{"compound": "Ta2NbC2(1 0 -1) surface", "space_group": "C2/c", "method": "RPBE", "E_ad of H using RPBE [eV]": -0.926}
{"compound": "CuMnGaS3", "space_group": "C2221", "method": "hybrid DFT (HSE06)", "theoretical band gap [eV]": 2.63}
{"compound": "Pr5Si4(0 0 1) surface", "space_group": "P41212", "method": "DFT (r2SCAN)", "surface energy per unit area [J/m^2]": 1.01}
{"compound": "Zr5Co4Ni", "space_group": "C2/m", "method": "DFT (r2SCAN)", "ΔE_f [eV atom⁻¹]": -0.27}